DFT results

Q: What does DD-RSH-CAM give for a Ge_Sc center in thortveitite-type Sc2Ge2O7 (remark: The perfect crystal gains by a distortion that a defect or a carrier set off in another calculation, so it is probably unstable at 0 K, and these numbers are for the undistorted form)?
A: The transition level above valence band (+1/-1) is 5.23 eV and the transition level below conduction band (+1/-1) is 2.81 eV.

Q: What does r2SCAN give for a C_O center in monoclinic ZrO2 (remark: C_O(+6) may not be converged; the host may rearrange around C_O(+4))?
A: The transition level above valence band (+6/+4) is 1.60 eV.

Task: estimate the r2SCAN+U result for a KNa2FeO3(001) slab (Pnma) (terminated by 2 Na over O).
Answer: moment within spheres of topmost atoms (Fe) 3.68 μB

Q: What does r2SCAN with HSE06 band edges give for a V_Si center in olivine-type Mg2SiSe4?
A: The unpaired electrons (charge -3) is 1 and the unpaired electrons (charge -4) is 0.00.

Q: What does r2SCAN give for a Sr7CaPt2O12(11-20) slab (R32) (terminated by 2 Sr over 2 O, from the bulk band edges)?
A: The electron affinity is 0.7 eV.

Task: estimate the r2SCAN+rVV10 with HSE06 band edges result for a F_Se center in W2MoSe2S4 (P-6m2).
Answer: transition level above valence band (+1/0) 1.05 eV and transition level below conduction band (+1/0) 0.43 eV

Task: estimate the r2SCAN result for a dilute Ba solute in Fe2MnAl (I4mm) (remark: it replaces Al).
Answer: heat of solution at saturation 5.21 eV and change of volume 20.9 Å³ per solute atom

Task: estimate the r2SCAN result for vanadium hopping between interstitial positions in BAs (zinc-blende, neutral charge state, unpaired electrons: 1) (remark: If the spin changes on the way, to 3 unpaired electrons, the barrier in r2SCAN could be as low as 2.75 eV; If the spin changes on the way, to 3 unpaired electrons, the barrier in HSE06 could be as low as 2.60 eV; this method missed its lab check).
Answer: migration barrier (in all three dimensions) 3.06 eV